{"compound": "tetragonal (P42/nmc) HfO2 with Sc on 6.25% of the cation sites and compensating vacancies on 1.56% of the O sites", "system": "clamped to the polar phase's (111) plane at +1% biaxial strain, in its own lowest orientation, one quasi-random Hf30Sc2O63 cell", "method": "r²SCAN+rVV10", "remark": "the tetragonal cell is distorted, and is tetragonal only on average", "average length of bonds to Hf [angstrom]": 2.129}
{"compound": "Mg/Hf co-substituted wurtzite GaN with cation-site fractions of 8.33% Mg and 8.33% Hf", "system": "(0001) epitaxial film, +2% biaxial strain, alloy modeled by one Ga40Mg4Hf4N48 SQS", "method": "r²SCAN+rVV10", "average length of bonds to Hf [angstrom]": 2.057}